First-principles data

NiAs-type BaO, -2% equibiaxial strain in (10$\bar{1}$0) | hybrid DFT (HSE06) | volume 19.9 Å³/atom
Li$_5$MnPt$_6$ (Immm), keeping the Mg$_5$MnPt$_6$ lattice | DFT-PBEsol | net moment 0.33 μB/atom